DFT results

Formula, System, Method, Remark, Proposed-path peak energy vs. separately adsorbed products [eV]
reaction Si3H8* → SiH3SiH2* + SiH3* on Si-terminated MnP-type RhSi(011) (axes b < a < c) precovered with 4.4 CH2CHCH2 per nm², A = 1.58 nm², RPBE//rev-vdW-DF2, "the layer rearranges into a higher form than its reference, and a lower one may exist; no saddle, and the path may rise further", 2.79